When anatase TiO2 with 4 La for Ti and 2 O vacancies in 8 formula units (lowest arrangement found, stress-free, space group P21/c, the ideal anatase cell's axes a ≤ b) is calculated with PBEsol on r2SCAN+rVV10 geometries (remark: this method missed its lab check; the anatase cell is probably only metastable; the anatase cell is partly reconstructed), the electronic dielectric constant along a is 4.28, the optical dielectric constant along the b axis is 4.10 and the c-axis electronic dielectric constant is 4.31. When the gas-phase dissociative electron attachment e⁻ + SiCl2(OSiMe3) → SiCl2 + OSiMe3⁻ is calculated with r2SCAN-D4//ωB97X-D3(BJ) (remark: not checked against measurements), the 0 K thermochemical threshold energy is 1.21 eV. When H2O-adsorbed hydroxylated m-ZrO2 (001) surface, 7.5 bridging OH groups/nm² (undissociated, 0.93 molecules/nm²) is calculated with HSE06-D3//r2SCAN+rVV10 (remark: not checked against measurements), the E_ads (negative for stable adsorption) is -0.82 eV. When Si–Si bond cleavage by aqueous OH⁻ at the (100)-like Si(OH)F-Si edge site of the H-terminated Si10 cage cluster (3 added explicit waters, c(etchant) = 1 mol/L, along the associative path) is calculated with r2SCAN-D4/SMD//B3LYP-D4 (remark: this method missed its lab check), the complexation free energy at 25 °C (reactant complex minus separated reactants) is -34.3 kJ/mol, the G_rel of the Si–O bond-forming, H-transfer transition state TS1 (25 °C, zero at separated reactants) is 27.3 kJ/mol, the free energy of intermediate 1 (adduct) at 25 °C with respect to the separated reactants is -30.7 kJ/mol, the ΔG‡ of TS2 (Si–Si scission, 25 °C) measured from the separated reactants is -23.8 kJ/mol, the G_rel of intermediate 2 after bond scission and attachment of a new group to the center (25 °C, reference: separated reactants) is -45.3 kJ/mol and the ΔG‡ for H transfer via TS3 measured from the separated reactants at 25 °C is -43.9 kJ/mol. When S on Si's site at the coherent twin boundary on (111) in cubic silicon (space group Fd-3m, no. 227) (in the q = 0 charge state) is calculated with r2SCAN (VASP), the ΔV_rel at a site remote from the fault plane is -1.0 Å^3. We ran rev-vdW-DF2//r2SCAN+rVV10 on the reaction [C2H3O2]* + MoCl5 → Cl* + [C2H3O2]MoCl4 at a full inhibitor layer of acetic acid (bound by AcOH + OH* → C2H3O2* + H2O; 3.4 per nm²), less one molecule per cell, on amorphous SiO2 with 4.1 OH per 100 Å² of surface (slab cell with a surface area of 1.45 nm²) (remark: not checked against measurements; an unconfirmed saddle; one patch of a glass that a learned potential made; the slab has a lower form) and found that its apparent barrier (transition state vs. separated reactants) is 0.67 eV and its transition-state energy relative to the adsorbed state is 1.61 eV. When the reaction C4H7O* + H2O → butanal + OH* at a full inhibitor layer of butanal (bound by butanal → C4H7O* + ½ H2; 5.9 per nm²) on bare Mo(110) slab (in-plane cell area 1.54 nm², pressure of the gas 10 Pa) is calculated with transition-state theory on rev-vdW-DF2//r2SCAN+rVV10 (remark: r2SCAN+rVV10 missed its lab check on layers' densities and losses; a higher saddle may lie on the way; the reference surface relaxed to a lower form), the activation energy for reaction out of the adsorbed state from the Arrhenius equation at 250 °C is 0.44 eV, the log10(k/s⁻¹) from the adsorbed state at 250 °C is 6.5, the decadic logarithm of the reverse reaction rate constant, k in s⁻¹, at 250 °C is 3.9 and the log10 of the probability of reaction per gas-surface collision at 250 °C is -8.7. We ran r2SCAN + T-matrix and Boltzmann transport on interstitial Li in wurtzite ZnO (space group P63mc) (charge +1, no free-carrier scattering, 1e20 defects/cm³, averaged over directions) (remark: this method missed its lab check on dopants that give free carriers; the defect's scattering is probably a little low) and found that its decrease in the lattice contribution to the thermal conductivity at room temperature is 24 % and its thermal resistivity increment ΔW (300 K) is 6.4 m K/kW. When zinc blende AlN with Lu on 41.7% of the cation sites (stress-free, one quasi-random Al28Lu20N48 cell) is calculated with GGA-PBEsol (remark: not checked against measurements), the lattice constant a is 4.666 Å. When the gas-phase DEA reaction HfF(OH)3 + e⁻ → Hf(OH)3⁻ + F is calculated with ωB97M-V//ωB97X-D3(BJ) (remark: not checked against measurements), the 0 K thermochemical threshold energy is 6.51 eV. We ran r2SCAN ΔSCF on an O atom (bonded to 2 Hf at 2.02 to 2.17 Å and 1 W at 2.07 Å; 2.5 Å from the defect's centre; 1.9 Å into the orthorhombic Hf0.5Zr0.5O2 from the electrode's outer plane that the polarization points away from) at interstitial O (in the electrode's outer plane that the polarization points away from) in a stack of W(001)/o-Hf0.5Zr0.5O2/W(001) capacitor with an excess of 6.0 O/nm² (remark: atoms' shifts narrowly missed their lab check; one small model of the interface; the stack has a lower, rebuilt form; the oxide's binding energies are probably too high) and found that its O 1s binding energy relative to the Fermi level, calibrated to one measured line is 529.96 eV. We ran PBE0-D3(BJ)/SMD//B3LYP-D4 on the aqueous cleavage of the Si-Ge bond of SiH(SiH3)2-GeH3 (a cluster model of SiGe) by OH⁻ (3 further explicit waters, etchant at 1 mol/L, associative path) (remark: this method missed its lab check) and found that its Gibbs free energy of the product complex relative to the separated reactants at 25 °C is -32.6 kJ/mol. We ran ωB97M-V//ωB97X-D3(BJ) on the gas-phase DEA reaction AsBr2 + e⁻ → AsBr⁻ + Br (remark: not checked against measurements) and found that its 0 K thermochemical threshold energy is 1.12 eV. We ran rev-vdW-DF2 on the surface reaction WBr5(ads) + SiCl3(ads) → WBr4(ads) + SiBrCl3(ads) on Si-terminated tetragonal WSi2(112) (remark: this method missed its lab check; further bonds break past the saddle) and found that its E_a relative to separately adsorbed reactants is 1.20 eV. We ran HSE06 (relaxed in HSE06) on F-doped amorphous In-Zn-O (one F_O, In:Zn = 1:5) (O site, original bond lengths 1.94 Å (Zn), 2.09 Å (In), 2.25 Å (In), Fermi energy at the CBM, relative to ½F2 and ½O2) (remark: a learned potential made the glass; not checked against measurements; one site in one model; may include the glass's own relaxation) and found that its formation energy at charge +1 is -1.46 eV. When the removal of one surface atom as H2O(g) on initially clean rutile TiO2(110) with 5.2 adsorbed HF molecules per nm² (A = 1.15 nm² per surface cell) is calculated with rev-vdW-DF2//r2SCAN+rVV10 (remark: not checked against measurements; a rebuilt layer, which a real surface needn't reach; an upper bound; sensitive to the slab's thickness), the lowest-energy removal cost among the sites examined, any ligands taken off the surface is 1.03 eV. We ran ωB97M-V//ωB97X-D3(BJ) on the gas-phase dissociation Co(CO)2(NO)(OH2)⁺ → Co(CO)2(NO)⁺ + H2O (remark: not checked against measurements; spin-contaminated) and found that its energy change on dissociation at 0 K is 1.10 eV. We ran harmonic transition-state theory on RPBE//rev-vdW-DF2 on CH2CCHC* → CHCCHC* + H* on Rh(111) and found that its log10 of the forward rate coefficient in s⁻¹ at 200 °C is 5.6, its log10 of the forward rate coefficient in s⁻¹ at 300 °C is 7.0, its log10 of the forward rate coefficient in s⁻¹ at 400 °C is 8.0 and its log10 of the reverse rate coefficient in s⁻¹ per surface site at 300 °C, for unit coverages of the reacting species is 6.7. When an O atom (neighbours Ga at 1.83 Å (which has 3 O), Zn at 1.88 Å (5 O), In at 2.25 Å (6 O); 2.89 Å from the defect) at an O vacancy (charge +1; the missing O was bonded to 2 Ga and 1 Zn; nearest metals Ga at 1.7 Å, Ga at 1.7 Å, Zn at 2.6 Å, Ga at 3.3 Å and Zn at 3.5 Å) in amorphous InGaZnO_x (In/Ga/Zn molar ratio 1/3/2) is calculated with HSE06 on r2SCAN geometries (remark: not checked against measurements; a learned potential made the glass; this form is never the stable one in HSE06), the ¹⁷O Fermi contact term is -31.2 MHz, the ¹⁷O hyperfine tensor eigenvalue closest to zero is -21.5 MHz, the ¹⁷O hyperfine coupling A_yy (intermediate-magnitude principal value) is -22.2 MHz and the principal ¹⁷O hyperfine coupling constant of largest magnitude is -49.9 MHz. When polar Pca2₁ HfO2 containing Dy on 6.25% of cation sites together with compensating O-site vacancies on 1.56% of O sites (stress-free, one SQS (Hf30Dy2O63), homogeneous switching, polar layers become spacers and spacers become polar) is calculated with GGA-PBEsol (remark: the same calculation in r2SCAN+rVV10 missed its lab check; another path to the same state is lower; real films switch at far lower fields), the intrinsic coercive field from the maximum slope of the switching path, forward is 16.4 MV/cm and the homogeneous-switching coercive field from the path's steepest slope, backward is 14.0 MV/cm. We ran harmonic transition-state theory on optB88-vdW//rev-vdW-DF2 on the reaction Ir(C2H5)F5* → Ir(C2H4)F5* + H* on Al/Ir-terminated IrAl(110) (remark: the same calculation in rev-vdW-DF2 missed its lab check on barriers; the path may rise further; only an estimate, as no saddle converged; further bonds break past the saddle) and found that its log10 of the forward rate coefficient in s⁻¹ at 200 °C is 10.2, its log10 of the forward rate coefficient in s⁻¹ at 300 °C is 10.4, its log10 of the forward rate coefficient in s⁻¹ at 400 °C is 10.6 and its log10 of the reverse rate coefficient in s⁻¹ per surface site at 300 °C, for unit coverages of the reacting species is 4.9. When NaMo6Se8 (space group R-3) (r2SCAN structure) is calculated with r2SCAN meta-GGA, the ρλ along the a axis at constant λ is 41.2 ×10⁻¹⁶ Ω m², the ρλ along the c axis at constant λ is 69.1 ×10⁻¹⁶ Ω m² and the ρλ (constant λ, from direction-averaged σ) is 47.6 ×10⁻¹⁶ Ω m². We ran r2SCAN meta-GGA on C (space group Fd-3m) (under a constant hydrostatic tension of 2 GPa, in tension along [111], other stresses relaxed, stress and strain counted from the hydrostatic state) and found that its bond length d of the most stretched C–C pair at a tensile strain of 0% is 1.543 Å, its bond length d of the most stretched C–C pair at a tensile strain of 1% is 1.558 Å, its bond length d of the most stretched C–C pair at a tensile strain of 2.5% is 1.582 Å, its bond length d of the most stretched C–C pair at a tensile strain of 5% is 1.625 Å, its bond length d of the most stretched C–C pair at a tensile strain of 7.5% is 1.674 Å and its bond length d of the most stretched C–C pair at a tensile strain of 10% is 1.729 Å. When wz-GaN with a cation-site Nd concentration of 25% (cell and ions relaxed to zero stress, one Ga36Nd12N48 SQS cell, single ferroelectric domain) is calculated with DFT-LDA (remark: not checked against measurements), the e33 is 1.30 C/m2, the e31 is -0.70 C/m2, the e15 is -0.44 C/m2 and the effective e31 of a clamped film is -1.27 C/m2. When the NFCl + Cl⁺ + 2e⁻ channel in the electron ionization of gas-phase NFCl2 is calculated with B2GP-PLYP-D3(BJ)//ωB97X-D3(BJ) (remark: not checked against measurements), the 0 K thermochemical threshold energy is 14.28 eV. We ran LAK on r2SCAN geometries on an O atom (bonded to 1 In and 3 Zn; 3.42 Å from the defect) at an O vacancy holding one H (charge +1; as H on metal; the missing O was bonded to 2 Ga and 1 Zn; nearest metals Ga at 1.7 Å, Zn at 1.8 Å, Ga at 2.8 Å, Zn at 3.4 Å and Ga at 3.7 Å) in amorphous InGaZnO4 of low density (5.24 g/cm³) (remark: such values missed their lab check; a learned potential made the glass; the structure isn't a minimum in HSE06; includes a lasting rearrangement of the glass) and found that its oxygen-17 quadrupolar coupling C_Q is 1.49 MHz. When gaseous ZnPh2 (name: diphenylzinc) is calculated with ωB97M-V//ωB97X-D3(BJ), the C 2p character of the vertically ionized orbital is 98 % and the rms radius of the hole orbital for vertical ionization is 1.8 Å. When the reaction AlCl3(PMe3)* + PMe3(g) → AlCl3(PMe3)2* at a top Al atom (originally bonded to 3 O) on bare amorphous Al2O3 (1.11 nm² cell) is calculated with ωB97M-V//r2SCAN+rVV10 (remark: not checked against measurements; a state may be metastable; one patch of a glass that a learned potential made), the ΔE_uptake of the ligand is -0.26 eV. When the reaction H2O(g) + H* → OH* + H2(g) (exchange with a surface group; the molecule's H atom bonds to the surface group's H atom, and the rest of the molecule stays on the surface) at a surface Ga atom on otherwise clean GaN(11-20) (lateral cell size 1.14 nm²) is calculated with transition-state theory on RPBE//r2SCAN+rVV10 (remark: not checked against measurements; the barrier may be largely the molecule's release from another site), the lg(r/s⁻¹) per vacant site for reaction from the gas phase at 700 °C and 1 Torr is -1.0, the lg(r/s⁻¹) per vacant site for reaction from the gas phase at 900 °C and 1 Torr is -0.4, the lg(r/s⁻¹) per vacant site for reaction from the gas phase at 1100 °C and 1 Torr is 0.1, the lg(k/s⁻¹) for passage over the barrier from the adsorbed state at 700 °C is 5.0, the lg(k/s⁻¹) for passage over the barrier from the adsorbed state at 900 °C is 6.5 and the lg(k/s⁻¹) for passage over the barrier from the adsorbed state at 1100 °C is 7.5. When the initial uptake of tricarbonyl(cycloheptatriene)molybdenum after the inhibitor acetylacetone (enol) (100 Pa; a full layer wherever it stays) on clean W(110) vs. a-Si3N4, σ(NH2) = 4.3 nm⁻², σ(NH) = 4.3 nm⁻² (precursor pressure of 10 Pa) is calculated with transition-state theory on r2SCAN+rVV10 (no better than guessing on published processes) (remark: this method missed its lab check on sticking probabilities; first steps on ideal surfaces, not a film's selectivity; one patch of a glass that a learned potential made; the slab has a lower form; this approach missed its lab check on selectivity; uptake on W(110) is rough), the log10 uptake rate on W(110) minus log10 uptake rate on Si3N4 at 150 °C is -8.3, the log10 uptake rate on W(110) minus log10 uptake rate on Si3N4 at 250 °C is -7.3 and the log10 uptake rate on W(110) minus log10 uptake rate on Si3N4 at 350 °C is -6.6. When single Y atom on freestanding pristine monolayer MoSe2 in the 1H phase is calculated with RPBE on r2SCAN+rVV10 geometries (remark: not checked against measurements; assumes that the spin changes freely), the activation energy for penetration of the sheet from the site where it lands is 2.12 eV. We ran PBEsol ΔSCF on HSE06 geometries on an O atom (bonded to 1 Si at 1.58 Å and 1 In at 1.98 Å with an angle of 153°; 2.7 Å from the defect's centre; 1.2 Å into the amorphous SiO2 from the interface) at an O vacancy (charge 0; 1.3 Å into the amorphous InGaZnO4 from the interface) in a stack of amorphous SiO2/amorphous InGaZnO4 heterostructure (remark: atoms' shifts narrowly missed their lab check; one small model of the interface; includes a wider rearrangement of the stack) and found that its ΔE_B(O 1s) relative to the same atom in the defect-free system is 0.30 eV, its contribution of initial-state effects to the oxygen 1s XPS shift compared with the same atom without the defect is 0.38 eV and its final-state relaxation contribution to the O 1s BE shift vs. the same atom with no defect is -0.08 eV.